HSE06 run on O vacancy near the SiO₂/4H-SiC(112̄0) interface, 2-coordinated site (all Si) in amorphous SiO₂, 2.0 Å away from interface 1 (remark: one site in one model; one charge is only metastable; the carrier is trapped on other atoms nearby; this method missed its lab check; includes rebonding) finished: optical transition level for charge -1 → 0 above E_V of 4H-SiC = 0.60 eV, Franck-Condon shift in the final state of the -1 → 0 charge transition = 2.73 eV, configuration coordinate displacement ΔQ for the 0/-1 transition = 7.6 amu^½ Å